ThOS (001) (P4/nmm) grown on BaSnO3 (100) (Pm-3m) by r2SCAN+rVV10 -> work of separation 1.05 J/m², minimum distance across the interface d_min 2.55 angstrom, interface dipole potential step ΔV 1.12 eV
LaP (100) (Fm-3m) grown on K2Se3 (110) (Cmc2_1) by r2SCAN+rVV10 -> work of separation 0.518 J/m², minimum distance across the interface d_min 2.28 angstrom, interface dipole potential step ΔV 0.166 eV
Ni3P (101) (I-4) grown on ScAlO3 (110) (Pnma) by r2SCAN+rVV10 -> minimum distance across the interface d_min 1.64 angstrom, interface dipole potential step ΔV 1.40 eV
W3Pd on amorphous ZrO2 by r2SCAN with HSE06 band edges (remark: a learned potential made the glass; doubtful) -> barrier height ΦBp 3.80 eV
HfS3 (001) (P2_1/m)/CaMgC2O6 (21-34) (R-3) heterostructure by r2SCAN+rVV10 with HSE06 band edges -> valence band offset ΔEv (positive if lower in CaMgC2O6) 1.41 eV, conduction band offset ΔEc (positive if lower in CaMgC2O6) -3.85 eV
Rb2CaH4 (001) (I4/mmm)/MoS2 (0001) (P6_3/mmc) heterostructure by r2SCAN+rVV10 with HSE06 band edges -> valence band offset ΔEv (positive if lower in MoS2) 0.131 eV, conduction band offset ΔEc (positive if lower in MoS2) 3.11 eV
Fm-3m YB12(111) on P21/c La2SiO5(010) by r2SCAN+rVV10 with HSE06 band edges (remark: this method failed a lab check: a barrier's change between two metals on one substrate) -> barrier height ΦBn 3.88 eV, barrier height ΦBp 2.36 eV
Au (111) (Fm-3m) on BaPdS2 (010) (Cmcm), fit 3 by r2SCAN+rVV10 with HSE06 band edges (remark: this method failed a lab check: a barrier's change between two metals on one substrate) -> barrier height ΦBn 0.153 eV, barrier height ΦBp 1.05 eV